Calculated properties

Compound; Space group; Case; Functional; Remark; Result
Y2Sc2AlN5; C2/m; (100) surface, 14.1 Å film; TASK; -; ionization potential (IP) 1.84 eV
ordered CoGa0.2Al0.8; P4/mmm; (110)-oriented surface, film 8.0 angstroms in thickness; DFT-HSE06; doubtful: it includes the strain energy of another functional's geometry; E_surf 2.37 J/m²
RuWGe2; Fm-3m; -; DFT-HSE06; -; computed band gap 0.00 eV
NbMo3S4Se4; -; Fe substituting for Mo (next to 2 S and 4 Se) in a sheet, 16.7% Fe; DFT-r2SCAN; doubtful: the average over energy may be far from the value at the Fermi level itself, and can even change the other way; electronic density of states near the Fermi level (within about 0.4 eV) 0.237 states/eV per atom
Cu3Pd13; Amm2; Pd_Cu (q = 0) defect (next to 2 Cu and 10 Pd), periodic cell with 32 atoms; SOGGA; -; electronic density of states near the Fermi level (within about 0.4 eV) 1.533 states/eV per atom
Ni3CoY2Si2Ge2; I212121; -; DFT-PBEsol; -; enthalpy of formation -0.82 eV/atom
Bi2SnHg; R-3m; (11-20)-oriented surface, film 8.8 angstroms in thickness; HSE12; -; workfunction 4.31 eV
ordered Ag2SiSe0.5S0.5Te2; Cm; -; DFT-PBEsol; doubtful: the gap is so narrow that the bands may be inverted; me* 0.09 m₀
Sc3Hf2ZrN6; C2/m; -; DFT-r2SCAN; -; electronic density of states near the Fermi level (within about 0.4 eV) 0.223 states/eV per atom
ordered SnSi1.5Ge1.5C; C2; -; DFT-PBEsol; -; electronic density of states near the Fermi level (within about 0.4 eV) 0.125 states/eV per atom
Pd8AuSn2; Immm; (001) surface, 17.9 Å film; DFT-HSE06; -; workfunction 4.78 eV
zircon lutetium vanadate; -; Zn_V defect, sublattice concentration 1/6; DFT-PBEsol; -; substitutional energy 10.46 eV